crystal & symmetry & system & functional & remark & surface energy [J/m²] \\
\hline
TiAl5 & Cmmm & (100) surface, 7.9 Å film & hybrid DFT (HSE06) & doubtful: it includes the strain energy of another functional's geometry & 1.38 \\